* bare Cu(111), Cl atom (bonded to Ta, and to Cu of the surface; one of 4 alike) of intact adsorbed TaCl5, coverage 1.14 per nm²: PBEsol ΔSCF on r2SCAN+rVV10 geometries (remark: not checked against measurements) Cl 2p3/2 binding energy plus the adsorbate-free surface's work function, minus the 2p3/2 binding energy of Cl bonded to Ta in gaseous TaCl5 at 2.32 Å from its heavy neighbor -1.88 eV
* excess V atom in non-crystalline SiO2, charge state +3, EF at midgap, averaged over the lowest-energy site of each cell: DD-PBE0 on r2SCAN geometries (remark: not checked against measurements; a learned potential made the glass) E_sol vs. isolated V atom -0.73 eV
* polar orthorhombic Pca2₁ HfO2 with an O vacancy at the 180° domain wall on (010), tetragonal order parameter of opposite sign on the two sides, polar layers in registry, local Pbca stacking, charge q = +1, defect at (0.25, 0.75, 0.25) referred to the nonpolar parent cell, O site (CN 3), 53 Å² of wall per defect, wall moves by O shifting across the cation plane: r2SCAN+rVV10 (remark: not checked against measurements; uncorrected for its images' field, which can attract the wall) energy barrier for the domain wall to step through the defect in the easier direction 0.787 eV, Eb (wall step through the defect, harder direction) 0.880 eV, overall barrier to wall passage through the defect, lower-barrier direction 0.975 eV, overall energy barrier for the domain wall to pass the defect, harder direction 0.976 eV
* orthorhombic TiSi2 (Cmcm, orthorhombic), randomly distributed substitutional Si on Ti sites, c = 3.0/100 per lattice site, or 9% relative to Ti sites only: GGA-PBEsol (remark: many defects may have changed form on relaxing) volumetric mass density 4.02 g/cc, relative volume difference from the pristine crystal with the same number of sites (uncertain by 0.5 percentage points or more) 0.9 %
* dissociation of adsorbed CHCCC into adsorbed CCCC and H on Ru(10-15): optB88-vdW//rev-vdW-DF2 (remark: not checked against measurements) ΔEr (each adsorbed species calculated separately) -0.07 eV
* amorphous In-Ga-Zn oxide (In:Ga:Zn = 1:1:2), O atom (bonded to 1 In and 2 Zn at 1.91 to 2.04 Å), defect-free, quenched sample 2: LAK on r2SCAN geometries (remark: such values missed their lab check; a learned potential made the glass) ¹⁷O quadrupole coupling C_Q (eQV_zz/h) -2.24 MHz
* single-silanol-terminated (101) surface of α-cristobalite SiO2 with a hydroxyl density of 4.9 nm⁻², etch step (*O)2SiF2 + HBr(g) → (*O)SiBrF2 + *OH (HBr breaking the Si-O back bond; once the site has reacted with 1 HF), simulation cell of 1.63 nm²: transition-state theory on HSE06-D3(BJ)//r2SCAN+rVV10 with a CCSD(T) cluster correction (remark: r2SCAN+rVV10 missed its lab check on barriers) log10 of the reaction rate per free site in s⁻¹ from the gas phase at 1 Torr and 25 °C -21.3, log10 of the reaction rate per free site in s⁻¹ from the gas phase at 1 Torr and 250 °C -11.4, log10 of the reaction rate per free site in s⁻¹ from the gas phase at 1 Torr and 600 °C -6.0, base-10 logarithm of the first-order rate constant in s⁻¹ for reaction of the adsorbed reactant at 25 °C -17.8, base-10 logarithm of the first-order rate constant in s⁻¹ for reaction of the adsorbed reactant at 250 °C -5.0, base-10 logarithm of the first-order rate constant in s⁻¹ for reaction of the adsorbed reactant at 600 °C 1.7
* excess Li atom in non-crystalline Ga2O3, charge: +1, configurational average over supercells: DD-PBE0 on r2SCAN geometries (remark: not checked against measurements; a learned potential made the glass) barrier for 10 Å migration out of its deepest site 1.95 eV
* amorphous In2O3, H atom (neighbours In at 1.86 Å (which has 5 O), In at 1.93 Å (5 O); nearest O at 2.47 and 2.51 Å) at an O vacancy holding one H (charge 0; as H on metal; the missing O was bonded to 3 In; nearest metals In at 1.6 Å, In at 2.1 Å, In at 2.4 Å, In at 3.1 Å and In at 3.8 Å): r²SCAN (remark: a learned potential made the glass; this form is never the stable one in HSE06) integrated s spin density within the atom's PAW sphere 0.003 electrons
* elementary step SiFI* + * → SiF* + I* on NbSi2(10-12) with Si termination: rev-vdW-DF2 (remark: not checked against measurements) ΔEr (each adsorbed species calculated separately) -0.95 eV
* interstitial H in loosely packed, low-density amorphous InGaZnO4 (4.75 g/cm³), 168-atom cell, configuration 7, Fermi energy at the conduction band edge, ½H2 reference: HISS (remark: a learned potential made the glass; not checked against measurements) formation energy at the most stable site in charge state +1 -0.77 eV, minimum formation energy across sites in the -1 charge state, excluding non-hydride configurations at -1 -0.05 eV
* Ta on W's site in free-standing monolayer 2H-WTe2: HSE (remark: a lower bound, as the guest's own compounds aren't counted; not checked against measurements) E_form of the neutral defect, W-rich, Ta reference: bcc bulk -0.85 eV, E_form of the neutral defect, Te-rich, Ta reference: bcc bulk -1.24 eV
* reaction Rh(acac)(CO)2* → Rh(CH3C(O)CHC(CH2)O)(CO)2* + H* on Rh(111) precovered with 23.5 B per nm², 1.57 nm² cell, acac: acetylacetonate: harmonic transition-state theory on optB88-vdW//rev-vdW-DF2 (remark: the same calculation in rev-vdW-DF2 missed its lab check on clean surfaces' barriers; the layer has a lower arrangement that the search missed; the barrier may be too high, as the path starts above the reactants' lowest state; the surface itself rearranges; the search may have missed a lower arrangement of the layer; may be too fast, as any rise to the separated fragments isn't counted) log10 γ at 300 °C, γ = reaction probability per gas-surface collision 0.0
* NiSi2 thermal ALD with alternating Ni(PF3)4 and SiH3N(CH3)2 pulses, Ni(PF3)4 first, on Si-terminated NiSi2(111), doses: 10 Pa for 2 s then 100 Pa for 10 s, with 5 s purges: a mean-field microkinetic model on RPBE//rev-vdW-DF2 (worse than guessing on published processes) (remark: this model missed its lab check; no growth of NiSi2; that may be false, as this functional puts deposition too far uphill) net per-cycle Ni growth at 100 °C 0.00 atoms/nm², net per-cycle Si growth at 100 °C 0.00 atoms/nm², net per-cycle Ni growth at 200 °C 0.00 atoms/nm², net per-cycle Si growth at 200 °C 0.00 atoms/nm², net per-cycle Ni growth at 300 °C 0.00 atoms/nm², net per-cycle Si growth at 300 °C 0.00 atoms/nm²
* isolated system of one neutral vanadium atom and one neutral zirconium atom, lowest state found, impact parameter b = 0, vs. Ecm: scalar-relativistic Hartree-Fock (remark: not checked against measurements) distance of closest approach at 3000 eV 0.3979 Å
* amorphous indium gallium zinc oxide with an atomic ratio of In:Ga:Zn = 1:3:6, Zn atom (with a share of the trapped electrons; neighbours O at 2.02, 2.05 and 2.12 Å; nearest metal Ga at 2.34 Å; 1.62 Å from the defect) at an O vacancy (charge 0; the missing O was bonded to 1 Ga and 2 Zn; nearest metals Ga at 1.5 Å, Zn at 1.6 Å, Zn at 2.6 Å, Ga at 2.9 Å and Zn at 3.7 Å): LAK on r2SCAN geometries (remark: such values missed their lab check; a learned potential made the glass; includes a lasting rearrangement of the glass) nuclear quadrupole coupling constant C_Q of ⁶⁷Zn -23.6 MHz, electric-field-gradient (EFG) asymmetry η 0.61